Simulation summary

Q: What does r2SCAN, of the electrons alone, at long wavelengths give for the copper indium aluminum oxide CuIn2AlO5 in No. 187?
A: The refractive index anisotropy (Δn) is 0.153 and the optical refractive index is 2.068.

Q: What does r2SCAN+U, of the electrons alone, at long wavelengths give for gallium vanadate in No. 2?
A: The refractive index anisotropy (Δn) is 0.038 and the optical refractive index is 1.972.

Q: What does HSE06, on the structure from r2SCAN+U, of the electrons alone, at long wavelengths give for CdVO3 in Pnma?
A: The refractive index anisotropy (Δn) is 0.033 and the optical refractive index is 2.007.

Q: What does HSE06, of the electrons alone, at long wavelengths give for the actinium arsenide AcAs in No. 225?
A: The refractive index anisotropy (Δn) is 0.000 and the optical refractive index is 3.557.

In experiments on BeTe (F-43m), the refractive index is 2.65 (at 589 nm).
Q: What does r2SCAN, of the electrons alone, at long wavelengths give for wurtzite beryllium telluride?
A: The refractive index anisotropy (Δn) is 0.034 and the optical refractive index is 2.613.

In the lab, MgCl2 (R-3m) shows a refractive index of 1.59 (298 K).
Task: estimate the PBE0, of the electrons alone, at long wavelengths result for MgCl2 in Fd-3m.
Answer: refractive index anisotropy (Δn) 0.000 and optical refractive index 1.629

Task: estimate the HSE06, of the electrons alone, at long wavelengths result for Zr3TiNb4O12N4 in No. 8.
Answer: refractive index anisotropy (Δn) 0.487 and optical refractive index 2.366

Q: What does r2SCANh, of the electrons alone, at long wavelengths give for the sodium silver gold sulfide Na3Ag2AuS3 in No. 63?
A: The refractive index anisotropy (Δn) is 0.637 and the optical refractive index is 1.956.